Simulation summary

At the r2SCAN level, GaHf$_{4}$N$_{2}$ [P6$_{3}$/mmc] shows a shear modulus of 111 GPa and a Young's modulus of 276 GPa. According to r2SCAN, pyrochlore In$_{2}$Pt$_{2}$O$_{7}$ has a lattice thermal conductivity in its best direction at 300 K by the Boltzmann equation in r2SCAN of 15.87 W/(m K). At the DD-r2SCANH with spin-orbit coupling level, LaP7 [P21/c] shows a calculated band gap of 1.38 eV. At the r2SCAN level, RuBa$_{2}$TlO$_{6}$ [C2/m] shows a calculated least direct gap of 0.75 eV. According to linear response in r2SCAN, ZrHf$_{3}$O [Cm] has an electron-phonon coupling λ of 0.46. At the Meep, on r2SCAN with the gap of HSE06 level, RuCaO$_{4}$ [P$\bar{1}$] shows a wire-grid extinction ratio at 248 nm of 17.4 dB and a wire-grid transmittance at 248 nm of 55 %. At the r2SCAN level, GaPdY [Pnma] shows a ratio of the second-greatest to the greatest of the three principal plasma energies of 0.99, a share of sunlight that a flat surface absorbs of 40 %, a transmittance of daylight through a film 10 nm thick of 37 %, a plasmonic quality −ε1/ε2 at 633 nm of 0.48, a reflectance at 633 nm of 60 % and a contrast of the reflectance between polarisations at 633 nm of 6 points. At the r2SCAN+rVV10 level, CoSr$_{2}$O$_{3}$ [Immm] shows a density of 5.50 g/cm³, an energy above competing phases of 3 meV/atom and a cohesive energy of 5.33 eV/atom.